Calculated properties

Cu(111) (clean surface), reaction Mn(iPr-amd)2 → Mn(iPr-amd)* + iPr-amd* (Mn(iPr-amd)2 = bis(N,N'-diisopropylacetamidinato)manganese), 1.48 nm² cell, gas at 10 Pa by transition-state theory on rev-vdW-DF2//r²SCAN+rVV10 (remark: this method missed its lab check on sticking probabilities; crowded by its periodic images; from a constrained structure, not a true saddle; the adsorbed molecule has a nearly broken bond; the product can fall back, so it assumes a further step that takes 1 s; with estimated vibrations) → log10 of the net rate per site in s⁻¹, ignoring competing reactions (150 °C) 3.3, log10 of the net rate per site in s⁻¹, ignoring competing reactions (250 °C) 2.0, log10 of the net rate per site in s⁻¹, ignoring competing reactions (350 °C) -1.0, log10 of the net rate per site in s⁻¹, ignoring competing reactions (450 °C) -3.1
H-terminated 4H-SiC(0001) (one H per surface Si atom), reaction Si-H* + Hf(OtBu)4 → Si-OtBu* + HfH(OtBu)3 (Hf(OtBu)4 = tetrakis(tert-butoxo)hafnium), 1.56 nm² cell by r²SCAN+rVV10 (remark: on the hexagonally stacked one of this polytype's two terraces) → length of the new Si-O bond in the product 1.61 Å
Si(110), with one H on each top Si atom, reaction Ru(tmm)(CO)3 → Ru(tmm)(CO)2* + CO (Ru(tmm)(CO)3 = tricarbonyl(trimethylenemethane)ruthenium), 1.25 nm² cell, gas at 10 Pa by transition-state theory on r²SCAN+rVV10 (remark: this method missed its lab check on sticking probabilities) → Arrhenius activation energy of the reaction from the adsorbed state (250 °C) 1.79 eV, log10 of the prefactor of the reaction from the adsorbed state in s⁻¹ (250 °C) 13.1, log10 of the rate constant of the reaction from the adsorbed state in s⁻¹ (250 °C) -4.2, log10 of the reverse rate constant in s⁻¹ (250 °C) 3.5, log10 of the reaction probability per collision (250 °C) -18.4
non-crystalline HfO2 with 6.7 surface OH groups per square nanometer, reaction O-H* + HfCl4 → O-HfCl3* + HCl at a full inhibitor layer of butyl(dimethylamino)dimethylsilane (bound by SiMe2(nBu)(NMe2) + H* → SiC6H15* + C2H7N; 2.5 per nm²), 1.19 nm² cell, gas at 10 Pa by transition-state theory on r²SCAN+rVV10 (remark: not checked against measurements; from a constrained structure, not a true saddle; one patch of a glass that a learned potential made; other bonds change too; the separated products may be too high; the top may be a constrained point on the way into the layer; with estimated vibrations) → log10 of the net rate per site in s⁻¹, ignoring competing reactions (150 °C) -13.0, log10 of the net rate per site in s⁻¹, ignoring competing reactions (250 °C) -10.9, log10 of the net rate per site in s⁻¹, ignoring competing reactions (350 °C) -9.4
model native oxide of Mo: a-MoO3, 4.1 OH nm⁻², bis(ethylcyclopentadienyl)ruthenium adsorbed on a full inhibitor layer of (dimethylamino)trimethylsilane (bound by SiMe3(NMe2) + H* → SiC3H9* + C2H7N; 2.7 per nm²), less one molecule per cell,, 1.46 nm² cell by HSE06-D3(BJ)//r²SCAN+rVV10 (remark: not checked against measurements; one patch of a glass that a learned potential made) → molecular adsorption energy (negative if bound) -1.09 eV
non-crystalline SiO2 with 4.1 surface OH groups per square nanometer, reaction O-H* + Mo(MeCp)(CO)2(NO) → O-Mo(CO)2(NO)* + MeCpH (Mo(MeCp)(CO)2(NO) = dicarbonyl(methylcyclopentadienyl)(nitrosyl)molybdenum) at a full inhibitor layer of acetic acid (bound by AcOH + OH* → C2H3O2* + H2O; 3.4 per nm²), less one molecule per cell,, 1.45 nm² cell, gas at 10 Pa by transition-state theory on rev-vdW-DF2//r²SCAN+rVV10 (remark: not checked against measurements; a higher saddle may lie on the way; an unconfirmed saddle; one patch of a glass that a learned potential made; the slab has a lower form; with estimated vibrations) → log10 of the net rate per site in s⁻¹, ignoring competing reactions (150 °C) -13.7, log10 of the net rate per site in s⁻¹, ignoring competing reactions (250 °C) -11.4, log10 of the net rate per site in s⁻¹, ignoring competing reactions (350 °C) -9.8
amorphous WO3 with 4.1 OH per nm² (a model of tungsten's native oxide), carrying the product of Mo(PhEt)2 → Mo(PhEt)* + PhEt, reaction Mo(PhEt)* + H2 → MoH(PhEt)* + H* (with that H on an atom that held the fragment), 1.46 nm² cell by r²SCAN+rVV10 (remark: one patch of a glass that a learned potential made; the path runs on past a lower product; the precursor's own reaction is doubtful) → length of the new H-O bond in the product 0.98 Å, length of the new Mo-H bond in the product 1.67 Å
Rh(111) (clean surface), reaction MoO2Cl2 → MoOCl2* + O* at a full inhibitor layer of aniline (bound by aniline → C6H6N* + ½ H2; 3.0 per nm²), 0.99 nm² cell by r²SCAN+rVV10 (remark: an unconfirmed saddle; r2SCAN+rVV10's magnetism here may be an artefact) → Bader charge of the reacting Rh atom at the transition state 0.10 e, Bader charge of the reacting Mo atom at the transition state 2.37 e, Bader charge of the reacting O atom at the transition state -1.02 e